aqueous AlF2(H2O)-OAl(OH)2(H2O) + HF + H3O⁺ reaction (Al–O cleavage, Al2O3 cluster model), 3 further explicit waters, etchant at 1 mol/L, its parts already together, a path on which the metal first binds the new group by ωB97M-V/SMD//B3LYP-D4 (remark: this method missed its lab check; the change with temperature is unreliable; the metal has fewer neighbors than in many solids, so may react far more easily than its film; the metal may hold too few waters; ωB97M-V's barriers on metals are below measured ones; forms with a further bridge, which can be much lower, were left out) => Gibbs free energy of activation ΔG‡ at 80 °C for the greatest climb from the reactants or any previously reached minimum 43.1 kJ/mol, log10 of the per-bond transition state theory rate in s⁻¹ at 80 °C with 1 M preformed etchant complex 6.5
amorphous In-Zn mixed oxide with a molar In-to-Zn ratio of 1:3, Zn atom (bonded to 3 O and 1 H; to 4 O without the defect; 1.68 Å from the defect) at an O vacancy holding one H (charge -1; as H on metal; the missing O was bonded to 1 In and 3 Zn; nearest metals In at 1.7 Å, Zn at 1.9 Å, Zn at 2.0 Å, Zn at 2.2 Å and Zn at 3.1 Å) by DFT (r2SCAN) (remark: such values missed their lab check; a learned potential made the glass; it may ionize in a larger cell; metals trap two of the electrons, and in HSE06 such forms are almost never as stable as charge +1) => C_Q(⁶⁷Zn) -18.9 MHz, electric-field-gradient (EFG) asymmetry η 0.81
amorphous SiO2 with 4.1 F per nm², etch step (*O)2SiF2 + H(g) → (*O)SiF2• + *OH (H• breaking the Si-O back bond, from the O side), at a site with one Si that starts bonded to F at 1.56, F at 1.58, O at 1.60 and O at 1.61 Å, whose 1.61 Å bond breaks, 1.45 nm² cell by RPBE//r2SCAN+rVV10 (remark: not checked against measurements; one patch of a glass that a learned potential made; one site of one small amorphous model; other bonds change too; the surface is metastable, as it has a lower form) => reaction energy from separated reactants to product 0.46 eV
adsorbed AlBr2Cl on the Al-terminated ZrAl3(110) slab in the D0₂₃ structure by detailed balance with unit sticking on rev-vdW-DF2 (remark: this method missed its lab check on binding energies) => log10 of the desorption rate constant in s⁻¹ at 200 °C -6.9, log10 of the desorption rate constant in s⁻¹ at 300 °C -2.7, log10 of the desorption rate constant in s⁻¹ at 400 °C 0.1
perovskite BaTiO3, (001) film clamped to the lattice of LaNiO3, space group P4mm, pseudocubic axes a ≤ b by DFT-PBEsol (remark: the same calculation in PBEsol on the r2SCAN+rVV10 structure missed its lab check) => electronic contribution to the permittivity along a 5.92, high-frequency dielectric constant along b 5.92, electronic (ion-clamped) permittivity along c 4.95
free-standing (001) slab of polar orthorhombic (Pca21) ZrO2 with 6 cation layers, polar axis c, at -1.5% biaxial strain, bare, faces named by its polarization as cut by one-shot HSE06 on r2SCAN+rVV10 orbitals and geometries (remark: not checked against measurements; the film left that phase as it relaxed, and what it became depends on the search) => surface excess energy per unit area, averaged over both sides and referenced to the equally strained crystal 1.220 J m⁻², energy relative to the unstrained bulk monoclinic (P21/c) phase 409.5 meV per cation
gaseous YHCl2, name: dichlorohydridoyttrium by G0W0@ωB97X-D3(BJ)//ωB97X-D3(BJ) (remark: not checked against measurements) => binding energy of occupied level 7, counted from the highest, with levels of like energy grouped 34.1 eV
OsAl in Pm-3m, freestanding 4.03-nm-thick (110)-oriented thin film, 19 atomic layers by RPBE on rescaled r2SCAN geometries (remark: not checked against measurements) => energy per atom relative to the bulk crystal at 0 K 0.096 eV atom⁻¹, excess energy per unit nominal surface area at 0 K 2.24 J m⁻²
Ru in P63/mmc, cleavage through a sheet of Ag on Ru sites in the (0001) plane, 3.95 Ag per nm² or 1 per 4 primitive cells of the plane, neutral cell, cut between atomic planes 2.13 Å apart, with Ag on the relaxed surface after cleaving by DFT (r2SCAN) => WF (of the face with Ag) 4.92 eV
initially clean Al(100) with 12.6 F atoms added per nm², recoil ejection of F from the surface, kick along the outward normal to the F atom, which has 2 F-Al bonds to the surface and is outermost, 1.27 nm² cell at 0 K, one trajectory after a recoil of 9.717 eV by r2SCAN molecular dynamics (remark: the fragment may still share charge with the slab where its flight was stopped) => elevation of F relative to its starting height at an elapsed time of 5.56 fs 0.54 Å, elevation of F relative to its starting height at an elapsed time of 11.84 fs 1.07 Å, elevation of F relative to its starting height at an elapsed time of 17.94 fs 1.51 Å, elevation of F relative to its starting height at an elapsed time of 26.51 fs 2.05 Å, elevation of F relative to its starting height at an elapsed time of 36.59 fs 2.58 Å, elevation of F relative to its starting height at an elapsed time of 46.11 fs 3.02 Å
cuprite (Cu2O), substitutional magnesium on the copper site (Mg_Cu), net spin 0 μB at charge +1 and 1 μB at charge 0 by HISS (remark: it has rearranged away from the named sites; from an extrapolated curve; such barriers missed their lab check, and real ones can be far lower) => classical electron trapping barrier from configuration-coordinate potential energy curves, defect charge +1 before capture 0.38 eV
4H-SiC, oxygen–magnesium defect pair (O_i–Mg_Si), 4H polytype, charge -2, on the Si site with 4 C at 1.88 to 1.89 Å and the C site with 4 Si at 1.88 to 1.90 Å, atom: O with 1 C at 1.42 Å, 1 Si at 1.60 Å and 1 Mg at 1.89 Å, part of the defect by DFT (r2SCAN) => O Bader charge q (ground state) -1.46 e
V_O containing one H in amorphous In_1Sn_1Zn_1O_x by DD-PBE0 (remark: a learned potential made the glass; not checked against measurements) => σ(ΔE) over sites per H for vacancy filling from H2(g), q_empty = 0, q_filled = +1, EF = E_CBM 0.40 eV, σ(ΔE) over sites per H for vacancy filling from H2(g), q_empty = +2, q_filled = +1, EF = E_CBM 0.48 eV
an interstitial O2 molecule in amorphous In-Ga oxide (In:Ga = 1:5), at a site beside a void where it rests at charge 0 as a triplet O2 molecule, with O bonded to In at 2.55 Å, and O bonded to no metal, Fermi level at the conduction band minimum, against O2 gas by DD-PBE0 (remark: a learned potential made the glass; not checked against measurements, and a related check on crystals missed; without dispersion; one site in one model; includes a lasting rearrangement of the glass) => formation energy in charge state 0 1.44 eV
single Sn adatom at a square-microfacet (A-type) step on the Ag(111) surface by DFT-PBEsol (remark: the same calculation in r2SCAN+rVV10 missed its lab check on metal adatoms) => ΔE_ads at the bottom of the step, from the free atom (negative for exothermic adsorption) -4.132 eV
Br-doped wurtzite CdSe (P6₃mc) with Br on 1.39% of the Se sites (2.4×10²⁰ cm⁻³), periodic array of neutral dopants, at the undoped r2SCAN+rVV10 lattice, no spin-orbit coupling by LAK on r2SCAN geometries (remark: not checked against measurements) => ΔEV on doping (host-core aligned) -0.022 eV, fraction of spectral weight preserved at the valence band edge 98 %, bromine character of the valence band edge 0.1 %, dopant-induced CB edge shift (host-core reference) -0.029 eV, Bloch character retained by the conduction band edge 99 %, fraction of the conduction band edge state on bromine 0.4 %
InGaZnO4 in P2/m, vacancy–hafnium defect pair (V_Ga–Hf_In), with its cations ordered, on the In site with 6 O neighbours at a mean 2.19 Å, net spin 3 μB at charge +3 and 2 μB at charge +2 by HISS + one-dimensional multiphonon theory with HSE06 coupling (remark: the same atoms are lower as another defect; the spin is unsure; an unsure charge correction; from an extrapolated curve; other routes probably dominate; such values missed their lab check badly, and real capture can be far faster) => direct nonradiative multiphonon electron capture cross section at T = 300 K, initial charge state +3 1.5e-19 cm²
h-BN in P63/mmc, vacancy–silicon defect pair (V_N–Si_B), at the measured lattice, charge +1, spin 1/2, about C2 symmetry, nucleus: B with 3 N at 1.42 to 1.45 Å, 2.48 Å from the atom with the most spin, mean of 2 alike by r2SCAN on HSE06 geometries (remark: in a test radical the isotropic part was over 25% off the all-electron value) => isotropic ¹¹B hyperfine coupling constant 7.48 MHz, dipolar hyperfine coupling T of ¹¹B (A∥ = a_iso + 2T) 1.19 MHz
W(110)-(2×1)-O with O in threefold hollows at half-monolayer coverage, gain peak (mostly the C-H stretch of CH3 bonded to N; the higher in wavenumber of 2 such) in the infrared difference spectrum (after less before, reacting groups only, field normal to the surface, 20 cm-1 line width) of the step SiMe3(NMe2) → SiMe3* + NMe2*, 1.1 nm² cell by r2SCAN+rVV10 (remark: not checked against measurements; the product may have lower forms) => increase in infrared intensity per cell (equivalent single line of the same height) 19 km/mol
amorphous In-Ga mixed oxide with a molar In-to-Ga ratio of 1:1, In atom (bonded to 5 O; 2.46 Å from the defect) at interstitial H (charge -1; as H on metal; nearest metals In at 1.8 Å, In at 2.2 Å, In at 2.5 Å, Ga at 3.0 Å and Ga at 3.2 Å) by DFT (r2SCAN) (remark: such values missed their lab check, which had only other elements; a learned potential made the glass; usually not the lowest form at this charge) => ¹¹⁵In nuclear quadrupole coupling constant (C_Q) -251 MHz, electric-field-gradient (EFG) asymmetry η 0.36
gaseous AlH3(NHMe2), name: (dimethylamine)trihydridoaluminium by binary-encounter-Bethe (BEB) theory on Hartree-Fock orbitals with an ωB97M-V threshold (remark: this method missed its lab check) => maximum total electron ionization cross section σ_max 12.2 Å²
wurtzite AlN with Ca on 6.25% of the cation sites and compensating vacancies on 2.08% of the N sites, stress-free, one quasi-random Al45Ca3N47 cell, lowest unconstrained path found for polarization reversal in 48 formula units by r2SCAN+rVV10 => volume per cation site at the transition state 21.77 Å^3, axial ratio c/a at the transition state 1.599, theoretical VBM–CBM gap (at the transition state) 1.96 eV
bare InAs(110), C atom (in C2H5Zn; bonded to 2 H, C and Zn) of the adsorbed product of the step ZnEt2 → ZnEt* + Et*, coverage 0.64 per nm² by HSE06 ΔSCF on r2SCAN+rVV10 geometries (remark: its lab check passed, but had no case like this; the product may have lower forms) => BE(C 1s) relative to E_vac of the surface prior to adsorption (single-line experimental calibration) 288.56 eV
an extra Ti atom in amorphous Si2N2O, charge +1, mean over cells' lowest sites by DFT (r2SCAN) (remark: this method missed its lab check; a learned potential made the glass; the guest binds to a flaw of the glass in some cells) => nearest-neighbor distance of Ti 1.82 Å